| Compound | System | Theory | Remark | Result |
|---|---|---|---|---|
| Cu at the bcc Mo Σ3(110) twist grain boundary | one solute atom per 0.84 nm² | RPBE | only its sign in r2SCAN was checked against measurements | Rice-Wang strengthening energy per solute atom (positive = strengthening, negative = embrittling), solute in its most stable site on either fracture surface -0.61 eV |
| chlorine at the Σ19 (331)[1-10] symmetric tilt grain boundary in face-centered cubic copper | one solute atom per 1.11 nm² | DFT-PBEsol | only its sign in r2SCAN was checked against measurements | Rice-Wang strengthening energy per solute atom (positive = strengthening, negative = embrittling), solute in its most stable site on either fracture surface -2.93 eV |
| Cu solute at the (11-22)[1-100] symmetrical tilt grain boundary in hcp Ru | one solute atom per 0.95 nm² | DFT-PBEsol | only its sign in r2SCAN was checked against measurements | Rice-Wang strengthening energy per solute atom (positive = strengthening, negative = embrittling), solute in its most stable site on either fracture surface -1.01 eV |
| NiSi (MnP-type), (011) twin boundary, S on Si site | one solute atom per 0.66 nm² | DFT (r2SCAN) | not checked against measurements | Rice-Wang strengthening energy per solute atom (positive = strengthening, negative = embrittling), solute in its most stable site on either fracture surface -1.78 eV; ΔW_sep (solute at its lowest-energy fracture-surface site) -0.43 J m-2; surface segregation energy from a substitutional site in bulk NiSi, solute at its most stable site on either fracture surface (negative if bound) -2.01 eV |
| Σ5 (310)[001] symmetric tilt grain boundary in CsCl-type NiAl containing interstitial F | one solute atom per 0.78 nm² | DFT-PBEsol | not checked against measurements | Rice-Wang strengthening energy per solute atom (positive = strengthening, negative = embrittling), solute in its most stable site on either fracture surface -2.54 eV |